When the Pt_{Ga} defect in AlGa₃P₄ (No. 215) (alloy with an ordered atomic arrangement) is calculated with r2SCAN (remark: this charge state isn't settled), the Bader charge of the Pt atom (defect charge +1) is -0.24 e, the Bader charge of the Pt atom (defect charge 0) is -0.23 e and the Bader charge of the Pt atom (defect charge -1) is -0.31 e.